With r²SCAN+rVV10, we obtain for triclinic Li2C2N8·2H2O [P-1, triclinic] (temp. 300 K) a four phonon percent of heat carrying phonons scattering of 14 and a tunnelling percent of conductivity of 3.
With DFT-r2SCAN, we obtain for rhombohedral In2(CN2)3 [R-3c, rhombohedral] (temp. 300 K) a four phonon percent of heat carrying phonons scattering of 6 and a tunnelling percent of conductivity of 6.
Calculations on rhombohedral KBe2(BO3)F2 [R-3c, rhombohedral] (temp. 300 K) with DFT-r2SCAN yield a four phonon percent of heat carrying phonons scattering of 11 and a tunnelling percent of conductivity of 10.
With DFT-r2SCAN, we obtain for Ca(HSeO3)2·H2O [P-1] (at 300 K) a four phonon percent of heat carrying phonons scattering of 10 and a tunnelling percent of conductivity of 29.
Calculations on monoclinic Li2Mn(SO4)2 (temp. 300 K) with r²SCAN+U yield a four phonon percent of heat carrying phonons scattering of 14 and a tunnelling percent of conductivity of 14.
Calculations on monoclinic TiGeO4 [P21/c, monoclinic] (temp. 300 K) with DFT-r2SCAN yield a four phonon percent of heat carrying phonons scattering of 15 and a tunnelling percent of conductivity of 16.
With r²SCAN+U, we obtain for orthorhombic CaCoSi4O10 [Ccce, orthorhombic] (temp. 300 K) a four phonon percent of heat carrying phonons scattering of 15 and a tunnelling percent of conductivity of 46.
Calculations on orthorhombic YBO2Te [Cmc21, orthorhombic] (temp. 300 K) with DFT-r2SCAN yield a four phonon percent of heat carrying phonons scattering of 9 and a tunnelling percent of conductivity of 2.
With DFT-r2SCAN, we obtain for ThB2O5 [C2/c] (at 300 K) a four phonon percent of heat carrying phonons scattering of 9 and a tunnelling percent of conductivity of 16.
With r²SCAN+U, we obtain for monoclinic Sr2Co(BO3)2 [C2/m, monoclinic] (temp. 300 K) a four phonon percent of heat carrying phonons scattering of 7 and a tunnelling percent of conductivity of 10.
With DFT-r2SCAN, we obtain for rhombohedral Be2(BO3)F [R-3c, rhombohedral] (temp. 600 K) a four phonon percent of heat carrying phonons scattering of 20 and a tunnelling percent of conductivity of 12.
Calculations on Ti(SO3)2 [P21/c] (at 300 K) with r²SCAN+U yield a four phonon percent of heat carrying phonons scattering of 15 and a tunnelling percent of conductivity of 26.
Calculations on Fe2SiO4 [R-3] (at 600 K) with r²SCAN+U yield a four phonon percent of heat carrying phonons scattering of 8 and a tunnelling percent of conductivity of 16.
With DFT-r2SCAN, we obtain for CaO3 [Aea2] (at 300 K) a four phonon percent of heat carrying phonons scattering of 26 and a tunnelling percent of conductivity of 9.
With DFT-r2SCAN, we obtain for RbAu(SO4)2 [P-1] (at 300 K) a four phonon percent of heat carrying phonons scattering of 13 and a tunnelling percent of conductivity of 12.
Calculations on NdCu3Fe4O12 [Im-3] (at 600 K) with r²SCAN+U yield a four phonon percent of heat carrying phonons scattering of 7 and a tunnelling percent of conductivity of 14.
With r²SCAN+U, we obtain for monoclinic NaV(SO4)2 [C2/m, monoclinic] (temp. 300 K) a four phonon percent of heat carrying phonons scattering of 11 and a tunnelling percent of conductivity of 16.
With DFT-r2SCAN, we obtain for alpha-Cu2P2O7 [C2/c] (at 300 K) a four phonon percent of heat carrying phonons scattering of 14 and a tunnelling percent of conductivity of 12.
With DFT-r2SCAN, we obtain for NASICON-type NaZr2(PO4)3 (temp. 300 K) a four phonon percent of heat carrying phonons scattering of 19 and a tunnelling percent of conductivity of 28.
Calculations on tavorite LiFe(SO4)F [P-1, triclinic] (temp. 300 K) with r²SCAN+U yield a four phonon percent of heat carrying phonons scattering of 14 and a tunnelling percent of conductivity of 19.
With DFT-r2SCAN, we obtain for AlAsO4 [I-4] (at 600 K) a four phonon percent of heat carrying phonons scattering of 11 and a tunnelling percent of conductivity of 5.
Calculations on triclinic CsPt(SO4)2 [P-1, triclinic] (temp. 300 K) with DFT-r2SCAN yield a four phonon percent of heat carrying phonons scattering of 12 and a tunnelling percent of conductivity of 9.
With DFT-r2SCAN, we obtain for monoclinic K3Lu(PO4)2 [P21/m, monoclinic] (temp. 300 K) a four phonon percent of heat carrying phonons scattering of 13 and a tunnelling percent of conductivity of 25.
Calculations on monoclinic AgGa(SeO4)2 [C2/m, monoclinic] (temp. 300 K) with DFT-r2SCAN yield a four phonon percent of heat carrying phonons scattering of 18 and a tunnelling percent of conductivity of 24.
Calculations on K3Tb(PO4)2 [P21/m] (at 300 K) with DFT-r2SCAN yield a four phonon percent of heat carrying phonons scattering of 8 and a tunnelling percent of conductivity of 21.
With r²SCAN+rVV10, we obtain for Yb(OH)2Cl [Pnma] (at 300 K) a four phonon percent of heat carrying phonons scattering of 6 and a tunnelling percent of conductivity of 4.
Calculations on monoclinic AgCO3 [C2/c, monoclinic] (temp. 300 K) with DFT-r2SCAN yield a four phonon percent of heat carrying phonons scattering of 14 and a tunnelling percent of conductivity of 7.
Calculations on Cu2SO4 [C2/c] (at 300 K) with DFT-r2SCAN yield a four phonon percent of heat carrying phonons scattering of 19 and a tunnelling percent of conductivity of 21.
With DFT-r2SCAN, we obtain for orthorhombic KNa2YSi6O15 [Imma, orthorhombic] (temp. 600 K) a four phonon percent of heat carrying phonons scattering of 31.
With DFT-r2SCAN, we obtain for triclinic AgSn4(PO4)6 [P-1, triclinic] (temp. 300 K) a four phonon percent of heat carrying phonons scattering of 13 and a tunnelling percent of conductivity of 23.
With DFT-r2SCAN, we obtain for BaAgB9O15 [R3c] (at 300 K) a four phonon percent of heat carrying phonons scattering of 9 and a tunnelling percent of conductivity of 31.
With DFT-r2SCAN, we obtain for trigonal KNaTeO3·3H2O [P31c, trigonal] (temp. 300 K) a four phonon percent of heat carrying phonons scattering of 11 and a tunnelling percent of conductivity of 35.